First-principles data

gaseous LuCl3, name: lutetium trichloride by ωB97M-V//ωB97X-D3(BJ) => Lu 6s character of the excess-electron orbital in the relaxed anion 48 %, Lu 5d character of the excess-electron orbital in the relaxed anion 21 %, Cl 3p character of the excess-electron orbital in the relaxed anion 4 %, excess-electron orbital weight outside the occupied free-atom shells (relaxed anion) 25 %, excess-electron orbital RMS radius (optimised anion) 2.1 Å
gaseous LuO, name: lutetium monoxide by ωB97M-V//ωB97X-D3(BJ) => Lu 6s character of the excess-electron orbital in the relaxed anion 80 %, excess-electron orbital weight outside the occupied free-atom shells (relaxed anion) 14 %, excess-electron orbital RMS radius (optimised anion) 2.5 Å